formula, space group, case, functional, remark, result
K2SCl4Br2, I4/m, "(1 0 1) facet, t_film = 5.7 Å", MS1, -, E_vac − E_CBM 3.97 eV
Ga6PAs5, R3, "neutral P antisite on the Ga site (site 1 of 4), 24-atom cell, chemical potentials of the pure elements", r²SCAN, -, formation enthalpy 2.82 eV
TiCs2ClBr5, I4mm, "(1 0 0) facet, t_film = 14.9 Å", GGA-PBEsol, -, E_vac − E_CBM 4.81 eV
Al2In5PAs6, Imm2, "neutral interstitial As, 28-atom host supercell", GGA-PBEsol, doubtful, net spin magnetic moment per cell 0.097 μB; largest local magnetic moment (spin contribution) 0.018 μB
Sc2GeN, R-3m, -, r²SCAN, -, a-axis length 3.255 Å; c lattice constant 20.14 Å
InAgSTe, I2_12_12_1, "Pb at the In position, 1 in every 8 substituted", HSE, -, calculated widest band gap in the vicinity of the Fermi level 0.323 eV; calculated HOMO-LUMO energy gap ΔE_HL 0.000 eV
Zr3Nb2MoN6, P-6m2, "neutral Mo vacancy, 48-atom cell", r²SCAN, -, density of states within about 0.4 eV of the Fermi energy 0.407 states/eV per atom
Al6VTa, P4/mmm, "Ge at the Al position (next to 8 Al and 4 V), 16.7% Ge-doped", r²SCAN, -, density of states within about 0.4 eV of the Fermi energy 0.426 states/eV per atom
Mo2TiWTe8, P-6m2, "neutral W antisite on the Mo site, 48-atom cell, chemical potentials of the pure elements", OFR2, doubtful: it includes the strain energy of another functional's geometry, formation enthalpy 0.60 eV
ScGa2F9, P-3m1, -, r²SCAN, -, ρ 3.416 g/cm3; a-axis length 5.456 Å; c lattice constant 6.702 Å; avg. distance from Sc to its 6 NNs 2.011 Å
Cu6Co, R-3, -, r²SCAN, -, V/N 11.5 Å^3/atom
ReMn3Ca2O16, Cm, -, rVV10, -, Hill shear modulus 12.87 GPa; VRH Young's modulus 32.95 GPa; largest normal-mode wavenumber at the simulation cell's Brillouin-zone center 985.2 cm-1; mixing enthalpy with respect to P-3m1 CaMn2O8 and P-3m1 CaRe2O8 1.019 meV/atom; ν_VRH 0.280
RuSbP, Pmn2_1, -, GGA-PBEsol, without LO-TO splitting, highest Γ-point phonon frequency 433 cm-1
Sc5CN4, I4/m, "(0 0 1) facet, t_film = 6.7 Å", TM, -, work function Φ 4.07 eV
ZrHf3C2N2, R3m, "(11-20) facet, t_film = 4.8 Å", HSE, doubtful: it includes the strain energy of another functional's geometry, surface energy 3.59 J m-2
zinc blende mercury selenide, F-43m, "Te at the Hg position, 1 in every 27 substituted", r²SCAN, -, a-axis length 6.201 Å; average bond length at the dopant site (4 nearest neighbors) 2.921 Å; relative variation of the volume per atom 0.772 %
Pd20Te7, R-3, -, r2SCAN+rVV10, doubtful: it includes the strain energy of another functional's geometry, ΔH_f -0.30 eV/atom
Rh2Ta, P6_3/mmc, "neutral Ta vacancy, 36-atom simulation cell, Rh-rich chemical potentials", GGA-PBEsol, -, formation enthalpy -1.25 eV
ordered LaSe0.75S0.25, Pm-3m, -, r²SCAN, -, ρ 6.166 g/cm3; ⟨d_NN⟩ 3.028 Å; a-axis length 6.056 Å; avg. distance from S to its 6 NNs 3.028 Å; avg. distance from Se to its 6 NNs 3.028 Å
PdMnO4, -, "F at the O position (next to 2 Mn and 1 Pd) in a sheet, 1 in every 24 substituted", HSEsol, not the ground state, E_vac − E_CBM 6.21 eV
InTlIr4U4, P4/m, -, GGA-PBEsol, -, ρ 16.86 g/cm3; ⟨d_NN⟩ 2.797 Å; a-axis length 7.652 Å; c lattice constant 3.432 Å; avg. distance from In to its 14 NNs 3.227 Å; avg. distance from Tl to its 14 NNs 3.259 Å
ordered Mg0.5Zn0.5Se, Pmn2_1, "(1 0 0) facet, t_film = 6.1 Å", r2SCAN+D3(BJ), -, ionization energy 6.12 eV
Rh3V, Pm-3m, "Si at the vanadium position, 1 in every 8 substituted", r²SCAN, -, density of states within about 0.4 eV of the Fermi energy 0.658 states/eV per atom
In2TeS4, I4/m, "(100) surface, 14.5 Å film", WC, -, calculated band gap 1.32 eV
cubic elpasolite InKCs2Cl6, -, "Pb at the In position, 1 in every 4 substituted", r²SCAN, -, net spin magnetic moment per cell 1 μB; largest local magnetic moment (spin contribution) 0.237 μB
W3TaSSe7, Cm, "Te at the Se position (site 4 of 7), 7.14% Te-doped", r²SCAN, "doubtful: the cells may differ in a second way, such as a distortion that only some of them made, so their differences needn't come from the stated change", density of states within about 0.4 eV of the Fermi energy 0.209 states/eV per atom
TaWGe2Si2, P4/mmm, "(110) surface, 11.6 Å film", HSE, -, work function Φ 4.35 eV
CV2, P-3m1, -, r²SCAN, -, density of states within about 0.4 eV of the Fermi energy 0.516 states/eV per atom
iron(III) oxide, R-3c, "P at the O position, 1 in every 24 substituted", r²SCAN, -, substitutional energy -0.43 eV
Ti2AlC MAX phase, P63/mmc, "Nb substituting for Ti, 1 in 16", TM, -, density of states within about 0.4 eV of the Fermi energy 0.388 states/eV per atom
Al2Ag3LiSr2Se8, P2, -, r²SCAN, doubtful: it includes the strain energy of another functional's geometry, ΔH_f -1.08 eV/atom
NbTaO5, P2/m, "neutral Ta antisite on the Nb site, 28-atom host supercell", SCAN, -, calculated widest band gap in the vicinity of the Fermi level 2.395 eV; calculated HOMO-LUMO energy gap ΔE_HL 2.395 eV